First-principles data

harmonic transition-state theory on r2SCAN+rVV10//rev-vdW-DF2 gives *Rh(CH2CHCH2)(CO)2 + *O → *Rh(CH2CHCH2)(CO) + *CO2 on Rh(100) (remark: the same calculation in rev-vdW-DF2 missed its lab check on barriers; the saddle is only one stage's, and another may be higher; DFT didn't follow the whole path) a log10 of the site-normalized forward rate constant in s⁻¹ at unit coverages, 200 °C of -0.5, a log10 of the site-normalized forward rate constant in s⁻¹ at unit coverages, 300 °C of 1.8, a log10 of the site-normalized forward rate constant in s⁻¹ at unit coverages, 400 °C of 3.4 and a log10(k_rev/s⁻¹) at 300 °C, per site at unit coverages of 5.8.
harmonic transition-state theory on rev-vdW-DF2 predicts that CHCH(CH)O* → CHCHO* + CH* on Ir(100) (remark: this method missed its lab check on barriers) has a log10 of the forward rate coefficient in s⁻¹ at 200 °C of 8.2, a log10 of the forward rate coefficient in s⁻¹ at 300 °C of 9.2, a log10 of the forward rate coefficient in s⁻¹ at 400 °C of 9.9 and a log10(k_rev/s⁻¹) at 300 °C, per site at unit coverages of -2.8.